formula	case	theory	remark	reaction energy before product desorption, relative to the separated reactants [eV]
clean ruthenium (0001) surface	reaction Ru(EtCp)(NC4H4) → C11H12NRu* + H* (by C-H scission; Ru(EtCp)(NC4H4) = (ethylcyclopentadienyl)(pyrrolyl)ruthenium) at a full inhibitor layer of bis(dimethylamino)dimethylsilane (bound by SiMe2(NMe2)2 → SiC6H17N2* + ½ H2; 1.9 per nm²), simulation cell cross-section 1.57 nm²	rev-vdW-DF2//r²SCAN+rVV10	not checked against measurements	0.37